With GFN1-xTB (tight binding), we obtain for Si2C (Imm2) a mean density of states in a window of roughly ±0.4 eV centred on EF of 0.050 states/eV per atom.